First-principles data

cubic caesium manganese chloride; r2SCAN+U+rVV10 fit to orders; magnon bandwidth by the fit to orders: 13 meV; Curie-Weiss temperature by the fit to orders: -153 K; magnon speed by the fit to orders: 5.6 km/s [observed: CsMnCl3 (trigonal, R-3m): Curie-Weiss temperature -145 K]
Mn-Fe-Ir compound Mn3FeIr6 (space group P4/mmm), double counting: fixed, kelvin: 600; PBEsol+DMFT at 600 K with a fixed double counting; magnetic ions' share of the states at the poorer edge of the gap by DMFT, taken as 0 if there is no gap or a wide band sets it: 0.0 %
Nd3Au3Sb4 (space group I-43d); r2SCAN+rVV10; bulk modulus: 87 GPa
barium cobalt oxide Ba2Co2O5 (space group Pmn21); r2SCAN+U; magnetic moment: 0.0 μB/atom